Computed values

Crystal, Symmetry, Theory, Result, experiment
Cs₅SiP₃, Pnma, r²SCAN+rVV10, Si–P nearest-neighbor distance 2.19 Å; Cs–P nearest-neighbor distance 3.48 Å; NN Cs–Cs separation 3.65 Å, -
SrCuInS₃, P2₁/m, DFT-r2SCAN, occupied S 3p band centre relative to the VBM -3.42 eV, -
Pd6As, P4/mmm, DFT-r2SCAN, unscreened Drude plasma energy 4.71 eV; minimum Drude plasma frequency over polarization directions 4.23 eV; plasmonic quality factor −ε_1/ε_2 at 633 nm 0.33; solar absorptance of an opaque sample 36 %; visible light transmittance of a 10 nm film 26 %; spectral width of the hyperbolic regime 0.00 eV, -
Co₂(AsO₄)Cl, P2₁/m, DFT-HSE06, calculated lowest direct bandgap 4.56 eV, -
Ti6Sn2C, Fm-3m, DFT-r2SCAN, Ti 3d PDOS at E_F (states/eV/Ti atom) 0.47; Sn 5s PDOS at E_F (states/eV/Sn atom) 0.001; Sn 5p PDOS at E_F (states/eV/Sn atom) 0.011; C 2p PDOS at E_F (states/eV/C atom) 0.039, -
K₅Mo₄O₁₄F, C2/c, r²SCAN shifted to the HSE06 gap, lowest photon energy with direct absorption coefficient α_dir ≥ 1 μm⁻¹ 5.38 eV; calculated absorption onset relative to the band gap 0.11 eV; lowest photon energy with direct absorption coefficient α_dir ≥ 10 μm⁻¹ 5.52 eV; direct-transition absorption coefficient α(589 nm) 0.00 per μm; limiting efficiency of a 0.5-micrometre-thick solar cell based on the direct absorption spectrum 0.0 %, -
RaZnAm₂O₅, I4/mcm, DFT-r2SCAN, Zn 3d PDOS per atom integrated over occupied states 9.9; occupied Zn 3d band centre relative to the VBM -6.71 eV; Am 6d PDOS per atom integrated over occupied states 1.2; occupied Am 6d band centre relative to the VBM -4.20 eV; Am 5f PDOS per atom integrated over occupied states 6.2; occupied Am 5f band centre relative to the VBM -0.92 eV, -
Cs2NpO2Cl4, I4/mmm, DFT-HSE06, magnitude of the largest Np magnetic moment within atomic spheres 0.81 μ_B, -
Fe₃₁Si₁₂, P321, DFT-r2SCAN, magnetization 1.73 T; spin polarization ratio at the Fermi level -44 %, -
Y₂Co₃P₄, P-4m2, DFT-r2SCAN, product of resistivity and electron mean free path along the least favourable axis 22.1 ×10⁻¹⁶ Ω m²; spin polarization of the current 10 %, -
Rb₂CaHgF₆, Fm-3m, DFT-r2SCAN, calculated direct band gap with SOC 4.17 eV, -
CsEuMnO₃, Cmcm, r²SCAN+U shifted to the HSE06 gap, refractive index along the a axis at 589 nm 1.18; refractive index n_b at 589 nm 1.68; refractive index for 589 nm light polarised parallel to the c-axis 0.34, -
Rb₂NaLuBr₆, Fm-3m, r²SCAN+rVV10, highest pure quadrupole resonance frequency of bromine 32.6 MHz, -
Sr₂CrNbO₆, C2/m, r²SCAN+U, ΔE to next VB (same spin) 0.28 eV, -
Sr₃MgGe₂O₈, C2/c, r²SCAN shifted to the HSE06 gap, lowest photon energy with direct absorption coefficient α_dir ≥ 1 μm⁻¹ 5.81 eV; calculated absorption onset relative to the band gap 0.15 eV; lowest photon energy with direct absorption coefficient α_dir ≥ 10 μm⁻¹ 6.44 eV; direct-transition absorption coefficient α(589 nm) 0.00 per μm; limiting efficiency of a 0.5-micrometre-thick solar cell based on the direct absorption spectrum 0.0 %, -
Ba2ZnSe3, Pnma, r²SCAN+SOC, magnitude of the valence-band spin splitting 0.00 meV; valence-band spin-splitting coefficient α 0.00 eV Å; conduction-electron spin splitting 0.00 meV; spin-splitting coefficient α for conduction electrons 0.00 eV Å, -
La5Ir2Cu, I4/mcm, DFT-r2SCAN, total spin moment M_spin with spin–orbit coupling (SOC) 0.93 μB per formula unit, -
YS₂, Pnma, DFT-HSE06, calculated lowest direct bandgap 2.07 eV; calculated fundamental gap including spin–orbit effects 1.00 eV, -
BiRuO₄, C2/c, DFT-r2SCAN, largest sphere-integrated spin magnetisation 1.35 μ_B; splitting between spin-up and spin-down bands averaged over the top 1 eV of filled states 0.104 eV; avg. spin splitting (CBM to CBM + 1 eV) 0.094 eV; energy of the lowest competing magnetic order relative to the lowest altermagnetic order 21 meV per magnetic atom, -
Ba₂SrLaS₄, P2/m, r²SCAN+rVV10, barycentre of the filled part of the S 3p band referenced to the Fermi energy -4.02 eV, -
Cu₃Fe(PO₄)₄, Pm, r²SCAN+U, P–O nearest-neighbor distance 1.50 Å; Cu–O nearest-neighbor distance 1.80 Å; Fe–O nearest-neighbor distance 1.92 Å, -
Y₆FeAl₂, P-62m, DFT-r2SCAN, Y 4d PDOS per atom integrated over occupied states 2.0; barycentre of the filled part of the Y 4d band referenced to the Fermi energy -1.28 eV; Fe 3d PDOS per atom integrated over occupied states 6.7; barycentre of the filled part of the Fe 3d band referenced to the Fermi energy -2.39 eV; Al 3p PDOS per atom integrated over occupied states 2.5; barycentre of the filled part of the Al 3p band referenced to the Fermi energy -1.39 eV, -
6H-CdI2, P-3m1, r²SCAN+rVV10, linear pressure coefficient of E_g -82.6 meV/GPa; calculated volume deformation potential of the band gap a_V 1.43 eV; calculated slope of the minimum direct gap vs. ln(V/V_0) 1.46 eV; bulk modulus −V(∂P/∂V) 17.3 GPa, "CdI2 (CdI2 type, P-3m1): bulk modulus 18.04 GPa (298 K, isothermal, Hill average of single-crystal elastic constants, Brillouin scattering)"
C₈H₅F₃N₂O, P-1, r²SCAN+rVV10, enthalpy of formation -0.48 eV atom⁻¹, -
Na3Li3MnI8, R-3m, r²SCAN+U+rVV10, Mn–I nearest-neighbor distance 2.95 Å; Li–I nearest-neighbor distance 3.00 Å; Na–I nearest-neighbor distance 3.15 Å, -
Au₅Al₂Sn₂, P-1, DFT-r2SCAN, interband imaginary permittivity ε″ at 3 eV 10; interband imaginary permittivity ε″ at 5 eV 4.3, -
YAu₅, F-43m, DFT-r2SCAN, "absorption cross section per particle volume (C_abs/V) for a small sphere immersed in water, 400 to 700 nm 18 μm²/μm³; absorption cross section per particle volume (C_abs/V) for a small sphere immersed in water, 700 to 1350 nm 6.1 μm²/μm³", -
FeAlBr₆, Cm, r²SCAN+U+rVV10 shifted to the HSE06 gap, lowest photon energy with direct absorption coefficient α_dir ≥ 1 μm⁻¹ 2.88 eV; calculated absorption onset relative to the band gap 0.08 eV; lowest photon energy with direct absorption coefficient α_dir ≥ 10 μm⁻¹ 3.04 eV; direct-transition absorption coefficient α(589 nm) 0.00 per μm; limiting efficiency of a 0.5-micrometre-thick solar cell based on the direct absorption spectrum 6.2 %, -
Pd₃Te₂Se₂, C2/m, DFT-r2SCAN, Pd 4d PDOS at E_F (states/eV/Pd atom) 0.33; Te 5s PDOS at E_F (states/eV/Te atom) 0.031; Te 5p PDOS at E_F (states/eV/Te atom) 0.57; Se 4p PDOS at E_F (states/eV/Se atom) 0.39, -
HfH₂S, R3m, DFT-HSE06, calculated bandgap energy 1.05 eV, -
NaSeO₂Br, P2₁/m, DFT-HSE06, calculated bandgap energy 2.65 eV, -
CuSbS, Pmn2₁, DFT-r2SCAN, unscreened Drude plasma energy 4.14 eV; minimum Drude plasma frequency over polarization directions 3.13 eV; lowest plasmon frequency 18.41 eV; solar absorptance of an opaque sample 45 %; visible light transmittance of a 10 nm film 29 %; spectral width of the hyperbolic regime 0.00 eV, -